Relaxed structures from a DFT study of Mg on Ga's site next to Zn on Ga's site in Ga2O3 (C2/m)

They can include metastable forms and reference structures, such as a clean host or a free molecule. Learned potentials proposed many of the starting structures, and made any amorphous part.

A periodic cell (Ga66MgO102Zn, net moment 2 μB), relaxed in HSE06:
170
Lattice="-3.3664 -4.563 -11.2802 -1.3865 -12.168 5.6401 -10.8923 6.084 -5.6401" pbc="T T T"
Ga -13.563 -1.51 -15.251
Ga -13.577 1.524 -15.245
O -13.092 -4.565 -13.476
O -13.1 -1.521 -13.479
O -13.125 1.516 -13.481
Ga -10.206 -3.041 -12.935
Ga -10.205 -0.002 -12.923
O -9.219 -4.562 -12.643
O -9.216 -1.524 -12.644
Ga -13.438 -6.082 -12.313
Ga -13.43 -3.041 -12.318
Ga -13.432 0.004 -12.313
O -5.404 -4.563 -11.657
O -11.547 -6.085 -11.632
O -11.546 -3.049 -11.631
O -11.548 -0.018 -11.632
O -13.593 -7.595 -10.907
O -7.461 -6.084 -10.935
O -13.594 -4.575 -10.899
O -7.461 -3.05 -10.92
O -13.596 -1.539 -10.905
Ga -5.571 -6.088 -10.25
Ga -11.715 -10.641 -10.209
Ga -11.702 -7.602 -10.22
Ga -11.707 -4.566 -10.225
Ga -5.574 -3.048 -10.245
Ga -11.706 -1.523 -10.225
Ga -11.717 1.537 -10.221
O -9.796 -7.605 -9.894
O -3.659 -6.083 -9.932
O -9.8 -4.564 -9.893
O -9.791 -1.538 -9.905
O -9.778 1.498 -9.905
Ga -8.806 -6.086 -9.65
Ga -8.81 -9.127 -9.624
Ga -8.799 -3.053 -9.623
Ga -8.801 -0.026 -9.62
O -12.054 -12.162 -9.056
O -5.913 -7.604 -9.081
O -5.91 -4.572 -9.087
O -5.922 -1.528 -9.085
O -12.037 -0.015 -9.069
O -12.016 -9.107 -9.047
O -11.989 -6.08 -9.033
O -12.024 -3.059 -9.05
O -12.069 2.984 -9.048
O -8.346 -12.17 -7.852
O -8.393 -6.084 -7.872
O -8.383 -9.109 -7.841
O -8.382 -3.062 -7.837
O -8.348 -0.006 -7.841
Ga -5.443 -10.652 -7.306
Ga -11.61 -9.146 -7.264
Ga -5.426 -7.618 -7.315
Ga -5.423 -4.568 -7.318
Ga -11.61 -3.025 -7.272
Ga -5.454 -1.523 -7.308
Ga -11.586 0.005 -7.297
Ga -11.595 3.03 -7.31
Ga -11.626 -6.08 -7.242
O -10.593 4.563 -7.068
O -4.454 -12.17 -7.014
O -10.592 -10.653 -7.002
O -4.445 -9.14 -7.016
O -4.451 -6.095 -7.021
O -4.459 -3.039 -7.041
O -10.601 -1.521 -6.993
O -10.594 1.516 -6.983
O -10.654 -7.606 -6.805
O -10.641 -4.551 -6.794
Ga -8.688 -13.689 -6.69
Ga -8.68 -10.65 -6.697
Ga -8.658 -7.589 -6.678
Ga -8.638 -4.582 -6.675
Ga -2.549 -3.034 -6.68
Ga -8.682 -1.524 -6.687
Ga -8.692 1.518 -6.675
O -6.796 -13.694 -6.017
O -6.792 -10.656 -6.018
O -12.966 -9.196 -6.025
O -6.762 -7.635 -6.023
O -12.997 -6.007 -6.028
O -6.756 -4.541 -6.019
O -6.796 -1.52 -6.007
O -6.81 1.527 -6.003
O -8.745 -6.081 -5.361
O -8.846 -12.178 -5.28
O -8.821 -9.139 -5.284
O -2.724 -4.588 -5.274
O -8.821 -3.032 -5.275
O -2.803 -1.512 -5.344
O -8.85 0.002 -5.268
O -8.857 3.053 -5.272
Ga -6.964 -12.172 -4.599
Ga -6.937 -9.125 -4.608
Mg -13.186 -7.605 -4.623
Ga -6.934 -6.084 -4.607
Ga -6.935 -3.042 -4.597
Ga -6.972 0.003 -4.59
Ga -6.971 3.054 -4.585
O -11.125 -7.659 -4.371
O -11.156 -4.507 -4.437
O -5.05 -15.209 -4.292
O -5.052 -12.171 -4.284
O -5.039 -9.128 -4.278
O -5.04 -6.088 -4.274
O -5.045 -3.05 -4.26
O -11.174 -1.498 -4.27
O -5.072 0.002 -4.263
O -11.188 1.534 -4.258
Ga -4.065 -13.691 -3.988
Ga -4.065 -10.653 -3.982
Ga -10.115 -9.205 -3.973
Ga -4.055 -7.607 -3.981
Ga -4.05 -4.566 -3.977
Ga -10.129 -2.968 -3.979
Ga -4.066 -1.518 -4.004
Ga -10.193 0.026 -3.969
Zn -10.009 -6.081 -3.944
O -7.311 -10.642 -3.449
O -7.301 -7.604 -3.449
O -7.296 -4.563 -3.441
O -7.307 -1.525 -3.432
O -7.307 1.527 -3.429
O -3.587 -13.687 -2.227
O -3.634 -10.639 -2.209
O -9.736 -9.12 -2.199
O -3.612 -7.601 -2.205
O -3.616 -4.571 -2.198
O -9.741 -3.049 -2.208
O -3.606 -1.518 -2.224
O -3.612 1.526 -2.21
O -9.714 -6.077 -2.112
Ga -6.861 -10.638 -1.67
Ga -6.869 -7.593 -1.665
Ga -6.849 -4.559 -1.66
Ga -6.838 -1.519 -1.659
O -5.875 -12.157 -1.399
O -5.88 -9.114 -1.38
O -5.867 -6.082 -1.37
O -11.962 -4.547 -1.392
O -5.855 -3.04 -1.365
Ga -3.965 -12.181 -1.061
Ga -3.972 -9.118 -1.058
Ga -3.933 -3.04 -1.064
Ga -3.928 -0.002 -1.064
Ga -10.079 -7.59 -1.021
Ga -3.951 -6.084 -1.042
Ga -10.063 -4.569 -1.015
O -2.08 -9.104 -0.368
O -2.046 -6.082 -0.365
O -2.046 -3.042 -0.366
O -8.187 -7.606 -0.341
O -8.174 -4.545 -0.339
O -4.161 -10.617 0.356
O -4.111 -7.595 0.364
O -10.234 -6.072 0.413
O -4.101 -4.563 0.364
Ga -2.316 -10.653 1.015
Ga -2.209 -7.596 1.035
Ga -2.21 -4.559 1.038
O -6.452 -9.115 1.378
O -6.435 -6.081 1.377
Ga -5.485 -10.643 1.664
Ga -5.453 -7.603 1.657
O -2.513 -12.088 2.215
O -2.504 -9.121 2.191
O -2.543 -6.081 2.202
Ga -2.073 -12.151 3.965
Ga -2.08 -9.125 3.975

A periodic cell (Ga66MgO102Zn, charge -1, net moment 1 μB), relaxed in HSE06:
170
Lattice="-3.3664 -4.563 -11.2802 -1.3865 -12.168 5.6401 -10.8923 6.084 -5.6401" pbc="T T T"
Ga -13.578 1.52 -15.249
O -13.092 -4.562 -13.481
O -13.108 -1.518 -13.482
O -13.129 1.513 -13.481
Ga -10.202 -3.04 -12.938
Ga -10.205 0.001 -12.922
O -9.217 -4.562 -12.651
O -9.216 -1.52 -12.639
Ga -13.434 -6.089 -12.328
Ga -13.433 -3.043 -12.323
Ga -13.444 0.004 -12.313
O -5.408 -4.569 -11.652
O -11.546 -6.08 -11.636
O -11.548 -3.042 -11.642
O -11.552 -0.016 -11.634
O -13.598 -7.6 -10.91
O -7.465 -6.088 -10.934
O -13.595 -4.571 -10.911
O -7.461 -3.047 -10.916
O -13.607 -1.53 -10.914
Ga -5.573 -6.087 -10.252
Ga -11.717 -10.641 -10.212
Ga -11.713 -7.605 -10.225
Ga -11.708 -4.568 -10.221
Ga -5.574 -3.047 -10.242
Ga -11.711 -1.524 -10.23
Ga -11.72 1.538 -10.222
O -9.802 -7.604 -9.89
O -3.659 -6.088 -9.935
O -9.793 -4.563 -9.924
O -9.792 -1.538 -9.905
O -9.778 1.501 -9.901
Ga -8.812 -9.124 -9.621
Ga -8.808 -6.084 -9.642
Ga -8.799 -3.053 -9.615
Ga -8.804 -0.025 -9.612
O -12.043 -12.167 -9.057
O -5.907 -7.608 -9.086
O -12.018 -6.092 -9.054
O -5.91 -4.572 -9.088
O -12.044 -3.046 -9.07
O -5.914 -1.523 -9.081
O -12.038 -0.013 -9.073
O -12.021 -9.113 -9.048
O -12.077 2.98 -9.048
O -8.347 -6.092 -7.879
O -8.358 -12.163 -7.844
O -8.383 -9.108 -7.838
O -8.341 -3.049 -7.842
O -8.346 -0.006 -7.837
Ga -5.445 -10.655 -7.312
Ga -11.614 -9.138 -7.265
Ga -5.437 -7.617 -7.316
Ga -11.61 -6.066 -7.261
Ga -5.448 -4.567 -7.313
Ga -11.591 -3.042 -7.288
Ga -5.449 -1.52 -7.303
Ga -11.586 0.001 -7.299
Ga -11.594 3.03 -7.312
O -10.593 4.562 -7.073
O -4.456 -12.171 -7.016
O -10.598 -10.649 -6.997
O -4.45 -9.138 -7.02
O -4.465 -6.092 -7.024
O -10.588 -4.558 -7.032
O -4.469 -3.046 -7.037
O -10.596 -1.52 -7.007
O -10.593 1.515 -6.986
O -10.649 -7.606 -6.826
Ga -8.687 -13.688 -6.685
Ga -8.685 -10.645 -6.692
Ga -8.666 -7.579 -6.677
Ga -8.677 -4.58 -6.684
Ga -2.556 -3.034 -6.682
Ga -8.684 -1.532 -6.677
Ga -8.689 1.516 -6.671
O -6.797 -13.69 -6.011
O -6.792 -10.656 -6.018
O -12.97 -9.201 -6.024
O -6.768 -7.639 -6.019
O -12.972 -6.023 -6.031
O -6.776 -4.541 -6.013
O -6.792 -1.512 -6.003
O -6.799 1.527 -6.005
O -8.771 -6.084 -5.358
O -8.848 -12.174 -5.274
O -8.823 -9.143 -5.28
O -2.734 -4.59 -5.273
O -8.847 -3.029 -5.272
O -2.808 -1.523 -5.346
O -8.845 0.006 -5.267
O -8.851 3.05 -5.272
Ga -6.96 -12.173 -4.599
Ga -6.935 -9.126 -4.609
Mg -13.196 -7.601 -4.619
Ga -6.966 -6.082 -4.604
Ga -6.965 -3.042 -4.596
Ga -6.956 0.006 -4.591
Ga -6.954 3.051 -4.588
O -5.054 -15.21 -4.27
O -5.048 -12.17 -4.284
O -5.036 -9.132 -4.283
O -11.141 -7.667 -4.349
O -5.056 -6.089 -4.277
O -11.228 -4.497 -4.298
O -5.06 -3.047 -4.261
O -11.188 -1.498 -4.266
O -5.052 0.015 -4.264
O -11.183 1.526 -4.262
Ga -4.061 -13.693 -3.987
Ga -4.056 -10.654 -3.985
Ga -10.114 -9.198 -3.967
Ga -4.063 -7.604 -3.983
Zn -10.106 -6.008 -3.959
Ga -4.069 -4.565 -3.982
Ga -10.217 -3.039 -3.984
Ga -4.07 -1.519 -4.004
Ga -10.192 0.008 -3.974
Ga -10.195 3.046 -3.977
O -7.302 -10.643 -3.446
O -7.292 -7.612 -3.445
O -7.301 -4.563 -3.436
O -7.293 -1.515 -3.434
O -7.3 1.53 -3.432
O -3.591 -13.689 -2.224
O -3.619 -10.64 -2.215
O -9.732 -9.124 -2.194
O -3.618 -7.599 -2.209
O -3.627 -4.571 -2.203
O -9.727 -3.036 -2.206
O -3.62 -1.525 -2.221
O -3.616 1.527 -2.201
O -9.699 -6.086 -2.114
Ga -6.844 -10.64 -1.667
Ga -6.858 -7.6 -1.663
Ga -6.858 -4.561 -1.658
Ga -6.84 -1.518 -1.66
O -5.86 -12.158 -1.396
O -5.862 -9.117 -1.377
O -5.87 -6.081 -1.369
O -5.863 -3.043 -1.361
O -11.986 -4.55 -1.346
Ga -3.941 -3.043 -1.061
Ga -3.928 -0.003 -1.062
Ga -3.938 -12.172 -1.045
Ga -3.941 -9.127 -1.048
Ga -10.073 -7.584 -1.027
Ga -3.952 -6.086 -1.045
Ga -10.07 -4.566 -1.048
O -2.061 -9.084 -0.381
O -2.048 -6.071 -0.371
O -2.047 -3.044 -0.369
O -8.175 -7.615 -0.338
O -8.177 -4.548 -0.335
O -4.113 -10.619 0.353
O -4.11 -7.584 0.357
O -10.233 -6.082 0.416
O -4.105 -4.559 0.364
Ga -2.209 -7.604 1.037
Ga -2.206 -4.562 1.033
Ga -2.202 -10.658 1.062
O -6.43 -9.124 1.381
O -6.433 -6.082 1.379
Ga -5.431 -10.643 1.658
Ga -5.443 -7.603 1.659
O -2.594 -12.109 2.23
O -2.581 -9.095 2.204
O -2.552 -6.075 2.199
Ga -2.081 -12.152 3.955
Ga -2.085 -9.127 3.965

A periodic cell (Ga66MgO102Zn, charge -2), relaxed in HSE06:
170
Lattice="-3.3664 -4.563 -11.2802 -1.3865 -12.168 5.6401 -10.8923 6.084 -5.6401" pbc="T T T"
Ga -13.577 -1.518 -15.259
Ga -13.541 1.53 -15.26
O -13.123 -4.552 -13.491
O -13.115 -1.519 -13.483
O -13.1 1.525 -13.484
Ga -10.21 -3.044 -12.943
Ga -10.209 -0.003 -12.95
O -9.222 -4.561 -12.654
O -9.222 -1.525 -12.652
Ga -13.442 -6.075 -12.33
Ga -13.452 -3.036 -12.322
Ga -13.441 0.002 -12.322
O -11.568 -6.05 -11.664
O -11.555 -3.036 -11.651
O -5.394 -4.539 -11.649
O -11.549 -0.003 -11.646
O -13.599 -7.591 -10.915
O -7.454 -6.044 -10.914
O -13.612 -4.547 -10.913
O -7.459 -3.033 -10.916
O -13.606 -1.517 -10.918
Ga -11.692 -10.654 -10.225
Ga -11.703 -7.602 -10.226
Ga -5.565 -6.086 -10.245
Ga -11.711 -4.566 -10.24
Ga -5.558 -3.04 -10.243
Ga -11.715 -1.521 -10.232
Ga -11.709 1.522 -10.234
O -9.861 -7.542 -9.932
O -3.641 -6.065 -9.91
O -9.799 -4.557 -9.912
O -9.794 -1.524 -9.917
O -9.794 1.516 -9.913
Zn -8.786 -9.125 -9.646
Ga -8.82 -6.104 -9.638
Ga -8.808 -3.046 -9.625
Ga -8.808 -0.003 -9.625
O -12.102 -12.188 -9.068
O -12.087 -9.128 -9.073
O -5.873 -7.587 -9.071
O -12.098 -6.065 -9.071
O -5.888 -4.553 -9.082
O -12.033 -3.046 -9.084
O -5.9 -1.522 -9.077
O -12.027 -0.001 -9.079
O -12.009 3.054 -9.091
O -8.343 -6.083 -7.857
O -8.344 -3.046 -7.851
O -8.355 -12.181 -7.843
O -8.321 -9.13 -7.773
O -8.352 -0.006 -7.848
Ga -5.436 -13.688 -7.296
Ga -5.462 -10.643 -7.294
Ga -11.573 -9.127 -7.317
Ga -5.455 -7.6 -7.297
Ga -11.591 -6.085 -7.312
Ga -5.445 -4.56 -7.305
Ga -11.596 -3.047 -7.304
Ga -5.452 -1.522 -7.3
Ga -11.608 -0.007 -7.287
Ga -11.581 3.047 -7.309
O -4.462 -12.162 -6.996
O -10.61 -10.656 -7.003
O -4.471 -9.123 -7.001
O -10.604 -7.6 -7.007
O -4.459 -6.078 -7.01
O -10.597 -4.567 -7.02
O -4.457 -3.038 -7.02
O -10.597 -1.531 -7.029
O -10.602 1.517 -7.028
O -10.584 4.57 -7.022
Ga -8.687 -13.688 -6.689
Ga -8.68 -10.637 -6.711
Ga -8.672 -7.622 -6.71
Ga -8.681 -4.576 -6.698
Ga -2.539 -3.041 -6.682
Ga -8.694 -1.528 -6.691
Ga -8.7 1.513 -6.682
O -6.786 -13.692 -6.004
O -6.788 -10.668 -5.981
O -12.924 -9.122 -6.014
O -6.784 -7.59 -5.989
O -12.929 -6.091 -6.004
O -6.793 -4.558 -6.016
O -6.804 -1.519 -6.012
O -6.807 1.505 -6.001
O -8.847 -12.177 -5.274
O -8.84 -6.084 -5.286
O -2.702 -4.557 -5.291
O -8.85 -3.043 -5.284
O -2.708 -1.525 -5.267
O -8.864 -0.006 -5.278
O -8.864 3.025 -5.274
O -8.845 -9.134 -5.239
Ga -6.956 -12.165 -4.595
Ga -6.97 -9.128 -4.585
Ga -13.082 -7.6 -4.605
Ga -6.948 -6.089 -4.585
Ga -6.961 -3.046 -4.596
Ga -6.966 -0.004 -4.595
Ga -6.968 3.039 -4.592
O -5.026 -15.2 -4.267
O -5.039 -12.166 -4.257
O -5.057 -9.129 -4.277
O -11.169 -7.604 -4.27
O -5.033 -6.081 -4.28
O -11.167 -4.573 -4.27
O -5.051 -3.035 -4.307
O -11.18 -1.534 -4.257
O -5.05 -0.008 -4.267
O -11.196 1.53 -4.265
Ga -4.04 -13.679 -3.973
Ga -4.059 -10.637 -3.967
Ga -10.195 -9.131 -3.973
Ga -4.054 -7.611 -3.958
Ga -10.174 -6.089 -3.986
Ga -4.048 -4.552 -3.979
Ga -10.191 -3.046 -3.982
Ga -4.058 -1.528 -3.969
Ga -10.222 0.004 -3.988
O -7.296 -10.657 -3.422
O -7.309 -7.611 -3.434
O -7.306 -4.557 -3.445
O -7.303 -1.52 -3.439
O -7.311 1.512 -3.435
O -3.503 -4.489 -2.274
O -3.603 -13.683 -2.193
O -3.615 -10.653 -2.191
O -9.745 -9.137 -2.199
O -3.54 -7.673 -2.234
O -9.726 -6.087 -2.208
O -9.739 -3.038 -2.205
O -3.6 -1.512 -2.201
O -3.603 1.515 -2.2
Ga -6.843 -7.592 -1.653
Ga -6.835 -4.57 -1.653
Ga -6.837 -1.526 -1.659
Ga -6.84 -10.645 -1.649
O -5.857 -12.17 -1.359
O -5.863 -9.125 -1.362
O -5.888 -6.084 -1.41
O -11.972 -4.562 -1.363
O -5.848 -3.039 -1.404
Ga -3.912 -3.087 -1.053
Ga -3.939 -12.161 -1.031
Ga -3.934 -9.093 -1.046
Ga -10.067 -7.609 -1.045
Mg -3.919 -6.064 -1.041
Ga -10.056 -4.563 -1.045
Ga -3.936 -0.011 -1.036
O -2.025 -9.162 -0.358
O -8.207 -7.642 -0.368
O -8.198 -4.551 -0.37
O -1.995 -2.976 -0.368
O -1.967 -6.112 -0.307
O -4.015 -4.477 0.312
O -4.096 -10.673 0.376
O -4.083 -7.69 0.401
O -10.225 -6.085 0.36
Ga -2.197 -10.641 1.042
Ga -2.218 -7.594 1.035
Ga -2.242 -4.569 1.029
O -6.45 -9.148 1.387
O -6.483 -6.153 1.359
Ga -5.451 -7.606 1.646
Ga -5.445 -10.653 1.663
O -2.524 -12.167 2.204
O -2.51 -9.136 2.214
O -2.545 -6.089 2.221
Ga -2.071 -12.165 3.979

A periodic cell (Ga66MgO102Zn, net moment 2 μB), relaxed in DD-r2SCAN (26.5% exact exchange):
170
Lattice="-3.3153 -4.5262 -11.2031 -1.3831 -12.0698 5.6015 -10.7797 6.0349 -5.6015" pbc="T T T"
Ga -13.406 -1.494 -15.145
Ga -13.42 1.514 -15.137
O -12.939 -4.527 -13.384
O -12.947 -1.506 -13.386
O -12.969 1.506 -13.387
Ga -10.093 -3.017 -12.846
Ga -10.09 0.001 -12.834
O -9.109 -4.526 -12.564
O -9.105 -1.511 -12.56
Ga -13.288 -6.028 -12.221
Ga -13.282 -3.014 -12.233
Ga -13.284 0.006 -12.228
O -5.329 -4.525 -11.575
O -11.414 -6.032 -11.549
O -11.416 -3.022 -11.549
O -11.416 -0.014 -11.548
O -7.373 -6.034 -10.867
O -7.373 -3.024 -10.851
O -13.45 -7.534 -10.833
O -13.452 -4.535 -10.83
O -13.453 -1.523 -10.836
Ga -5.503 -6.037 -10.182
Ga -11.579 -4.528 -10.154
Ga -5.506 -3.021 -10.176
Ga -11.58 -1.51 -10.156
Ga -11.588 1.527 -10.153
Ga -11.585 -10.555 -10.136
Ga -11.574 -7.539 -10.147
O -3.61 -6.031 -9.863
O -9.686 -7.543 -9.827
O -9.689 -4.527 -9.828
O -9.684 -1.526 -9.835
O -9.669 1.487 -9.832
Ga -8.704 -9.053 -9.558
Ga -8.699 -6.036 -9.586
Ga -8.693 -3.028 -9.559
Ga -8.697 -0.028 -9.554
O -11.932 -12.064 -8.992
O -11.896 -9.036 -8.986
O -5.848 -7.543 -9.021
O -11.877 -6.03 -8.977
O -5.845 -4.532 -9.027
O -11.908 -3.03 -8.992
O -5.857 -1.513 -9.023
O -11.916 -0.012 -9.009
O -11.953 2.959 -8.985
O -8.244 -12.073 -7.799
O -8.274 -9.039 -7.79
O -8.271 -6.035 -7.826
O -8.27 -3.031 -7.788
O -8.246 -0.004 -7.789
Ga -5.385 -10.566 -7.257
Ga -5.37 -7.555 -7.267
Ga -5.368 -4.529 -7.27
Ga -5.394 -1.509 -7.258
Ga -11.477 3.006 -7.26
Ga -11.484 -9.063 -7.218
Ga -11.493 -6.026 -7.2
Ga -11.482 -3.011 -7.228
Ga -11.469 0.003 -7.249
O -4.397 -12.072 -6.969
O -10.477 -10.565 -6.957
O -4.391 -9.064 -6.971
O -4.397 -6.044 -6.977
O -4.403 -3.014 -6.997
O -10.486 -1.51 -6.95
O -10.475 4.526 -7.03
O -10.479 1.504 -6.94
O -10.529 -7.541 -6.789
O -10.513 -4.516 -6.788
Ga -8.585 -10.564 -6.653
Ga -8.593 -13.579 -6.645
Ga -8.572 -7.527 -6.644
Ga -8.559 -4.545 -6.644
Ga -2.51 -3.008 -6.632
Ga -8.587 -1.511 -6.645
Ga -8.596 1.505 -6.624
O -6.718 -13.583 -5.972
O -6.715 -10.568 -5.972
O -12.824 -9.115 -5.977
O -6.688 -7.571 -5.978
O -12.849 -5.953 -5.978
O -6.684 -4.503 -5.976
O -6.72 -1.508 -5.963
O -6.731 1.513 -5.956
O -8.735 -9.061 -5.252
O -8.66 -6.031 -5.335
O -2.771 -1.498 -5.313
O -8.756 -12.078 -5.248
O -2.691 -4.548 -5.244
O -8.736 -3.01 -5.244
O -8.762 0.002 -5.235
O -8.767 3.029 -5.236
Ga -6.892 -12.071 -4.567
Ga -6.866 -9.047 -4.58
Mg -13.059 -7.541 -4.588
Ga -6.86 -6.033 -4.587
Ga -6.863 -3.021 -4.572
Ga -6.9 0 -4.559
Ga -6.897 3.028 -4.552
O -4.996 -15.083 -4.263
O -5 -12.07 -4.251
O -11.014 -7.593 -4.28
O -11.046 -4.471 -4.319
O -4.987 -9.052 -4.245
O -4.986 -6.037 -4.242
O -4.992 -3.026 -4.229
O -11.059 -1.486 -4.234
O -5.02 -0.002 -4.231
O -11.078 1.526 -4.228
Ga -4.015 -13.578 -3.958
Ga -4.015 -10.564 -3.954
Ga -4.004 -7.544 -3.953
Ga -4.015 -1.507 -3.975
Ga -9.993 -9.143 -3.933
Zn -9.855 -6.036 -3.895
Ga -3.998 -4.529 -3.949
Ga -9.997 -2.922 -3.934
Ga -10.086 0.032 -3.941
O -7.248 -10.551 -3.426
O -7.241 -7.538 -3.427
O -7.236 -4.529 -3.42
O -7.247 -1.517 -3.41
O -7.24 1.512 -3.405
O -3.541 -13.576 -2.21
O -3.585 -10.551 -2.193
O -9.625 -9.047 -2.174
O -3.563 -7.539 -2.19
O -3.569 -4.535 -2.184
O -9.626 -3.02 -2.179
O -3.56 -1.506 -2.209
O -3.567 1.513 -2.197
O -9.596 -6.028 -2.078
Ga -6.798 -10.55 -1.659
Ga -6.81 -7.53 -1.655
Ga -6.789 -4.523 -1.651
Ga -6.778 -1.508 -1.65
O -5.814 -12.057 -1.395
O -5.82 -9.037 -1.377
O -5.808 -6.033 -1.365
O -11.839 -4.511 -1.399
O -5.796 -3.017 -1.362
Ga -3.92 -12.081 -1.053
Ga -3.929 -9.043 -1.052
Ga -3.894 -3.016 -1.057
Ga -3.887 -0.002 -1.057
Ga -9.979 -7.53 -1.002
Ga -3.91 -6.035 -1.035
Ga -9.962 -4.53 -0.995
O -2.047 -9.039 -0.356
O -2.022 -6.035 -0.359
O -2.023 -3.017 -0.361
O -8.103 -7.547 -0.33
O -8.09 -4.506 -0.328
O -4.132 -10.531 0.346
O -4.072 -7.537 0.356
O -10.142 -6.023 0.412
O -4.064 -4.527 0.357
Ga -2.313 -10.567 1.008
Ga -2.187 -7.537 1.026
Ga -2.193 -4.522 1.029
O -6.394 -9.042 1.373
O -6.375 -6.033 1.371
Ga -5.396 -7.543 1.645
Ga -5.435 -10.56 1.654
O -2.516 -11.987 2.203
O -2.497 -9.046 2.176
O -2.528 -6.033 2.185
Ga -2.065 -12.054 3.937
Ga -2.073 -9.051 3.947

A periodic cell (Ga66MgO102Zn, charge -1, net moment 1 μB), relaxed in DD-r2SCAN (26.5% exact exchange):
170
Lattice="-3.3153 -4.5262 -11.2031 -1.3831 -12.0698 5.6015 -10.7797 6.0349 -5.6015" pbc="T T T"
Ga -13.403 -1.504 -15.15
Ga -13.42 1.509 -15.142
O -12.938 -4.524 -13.388
O -12.953 -1.506 -13.388
O -12.973 1.501 -13.388
Ga -10.088 -3.015 -12.847
Ga -10.091 0.003 -12.833
O -9.106 -4.525 -12.565
O -9.106 -1.507 -12.553
Ga -13.285 -6.039 -12.242
Ga -13.284 -3.018 -12.237
Ga -13.294 0.005 -12.228
O -11.415 -6.03 -11.553
O -5.333 -4.532 -11.568
O -11.417 -3.017 -11.558
O -11.419 -0.014 -11.55
O -7.377 -6.038 -10.862
O -13.454 -7.538 -10.839
O -13.452 -4.533 -10.84
O -7.374 -3.022 -10.844
O -13.462 -1.517 -10.842
Ga -11.585 -7.543 -10.154
Ga -5.505 -6.038 -10.181
Ga -11.582 -4.53 -10.151
Ga -5.505 -3.021 -10.172
Ga -11.585 -1.511 -10.16
Ga -11.592 1.527 -10.153
Ga -11.589 -10.555 -10.141
O -3.609 -6.038 -9.865
O -9.686 -4.525 -9.853
O -9.693 -7.542 -9.821
O -9.686 -1.526 -9.834
O -9.669 1.49 -9.827
Ga -8.707 -9.05 -9.554
Ga -8.703 -6.034 -9.576
Ga -8.695 -3.028 -9.548
Ga -8.7 -0.027 -9.545
O -11.921 -12.069 -8.993
O -11.902 -9.041 -8.987
O -5.843 -7.546 -9.023
O -11.899 -6.041 -8.994
O -5.846 -4.535 -9.025
O -11.924 -3.02 -9.007
O -5.851 -1.51 -9.017
O -11.916 -0.012 -9.01
O -11.962 2.953 -8.983
O -8.257 -12.065 -7.79
O -8.277 -9.036 -7.786
O -8.241 -6.04 -7.826
O -8.24 -3.022 -7.788
O -8.246 -0.005 -7.782
Ga -5.387 -10.569 -7.261
Ga -5.379 -7.555 -7.265
Ga -5.389 -4.53 -7.263
Ga -5.389 -1.507 -7.252
Ga -11.478 3.006 -7.261
Ga -11.49 -9.059 -7.218
Ga -11.487 -6.02 -7.214
Ga -11.473 -3.017 -7.238
Ga -11.469 0.001 -7.249
O -4.401 -12.073 -6.97
O -10.483 -10.561 -6.951
O -4.396 -9.064 -6.974
O -4.409 -6.043 -6.979
O -10.473 -4.52 -6.987
O -4.412 -3.022 -6.992
O -10.482 -1.508 -6.961
O -10.475 4.525 -7.033
O -10.479 1.504 -6.941
O -10.527 -7.543 -6.804
Ga -8.593 -13.577 -6.638
Ga -8.59 -10.558 -6.647
Ga -8.578 -7.517 -6.637
Ga -8.582 -4.542 -6.638
Ga -2.517 -3.009 -6.634
Ga -8.589 -1.518 -6.63
Ga -8.594 1.503 -6.619
O -6.72 -13.579 -5.966
O -6.716 -10.569 -5.971
O -12.829 -9.122 -5.977
O -6.694 -7.576 -5.974
O -12.832 -5.976 -5.985
O -6.699 -4.504 -5.967
O -6.714 -1.5 -5.957
O -6.721 1.513 -5.956
O -8.684 -6.035 -5.326
O -2.777 -1.51 -5.314
O -8.758 -12.075 -5.24
O -8.737 -9.065 -5.247
O -2.701 -4.552 -5.242
O -8.757 -3.005 -5.239
O -8.755 0.006 -5.233
O -8.76 3.026 -5.236
Ga -6.888 -12.073 -4.567
Ga -6.864 -9.05 -4.58
Mg -13.071 -7.539 -4.583
Ga -6.893 -6.033 -4.575
Ga -6.893 -3.018 -4.564
Ga -6.882 0.006 -4.559
Ga -6.88 3.026 -4.554
O -4.996 -12.071 -4.251
O -11.033 -7.605 -4.267
O -11.117 -4.46 -4.262
O -5.001 -15.086 -4.238
O -4.983 -9.057 -4.25
O -5.003 -6.039 -4.245
O -5.006 -3.022 -4.229
O -11.077 -1.486 -4.233
O -4.997 0.014 -4.231
O -11.072 1.514 -4.23
Ga -4.011 -13.581 -3.959
Ga -4.006 -10.567 -3.957
Ga -4.013 -7.542 -3.955
Ga -4.017 -4.528 -3.953
Ga -10.107 -3.013 -3.955
Ga -4.019 -1.507 -3.973
Ga -9.994 -9.134 -3.928
Zn -9.983 -5.946 -3.923
Ga -10.084 0.008 -3.945
O -7.239 -10.554 -3.422
O -7.227 -7.55 -3.422
O -7.236 -4.527 -3.413
O -7.226 -1.503 -3.409
O -7.232 1.517 -3.406
O -3.546 -13.578 -2.208
O -3.572 -10.554 -2.2
O -9.622 -9.052 -2.17
O -3.572 -7.537 -2.194
O -3.582 -4.535 -2.187
O -9.622 -3.011 -2.19
O -3.574 -1.513 -2.203
O -3.571 1.516 -2.184
O -9.588 -6.037 -2.093
Ga -6.782 -10.553 -1.655
Ga -6.798 -7.538 -1.652
Ga -6.798 -4.524 -1.647
Ga -6.777 -1.506 -1.647
O -5.8 -12.058 -1.39
O -5.803 -9.042 -1.371
O -5.811 -6.032 -1.362
O -5.803 -3.019 -1.355
O -11.867 -4.515 -1.339
Ga -3.901 -3.019 -1.052
Ga -3.888 -0.003 -1.053
Ga -3.896 -12.073 -1.037
Ga -3.902 -9.053 -1.041
Ga -9.972 -7.523 -1.014
Ga -3.912 -6.037 -1.036
Ga -9.97 -4.528 -1.036
O -2.039 -9.012 -0.374
O -2.026 -6.023 -0.364
O -2.024 -3.019 -0.362
O -8.093 -7.554 -0.328
O -8.096 -4.51 -0.327
O -4.077 -10.534 0.345
O -4.075 -7.524 0.351
O -10.14 -6.034 0.41
O -4.069 -4.522 0.358
Ga -2.192 -7.543 1.029
Ga -2.189 -4.526 1.026
Ga -2.186 -10.573 1.052
O -6.372 -9.052 1.376
O -6.375 -6.033 1.374
Ga -5.375 -10.558 1.649
Ga -5.389 -7.542 1.649
O -2.588 -12.007 2.217
O -2.568 -9.023 2.189
O -2.539 -6.027 2.185
Ga -2.073 -12.055 3.929
Ga -2.078 -9.055 3.937
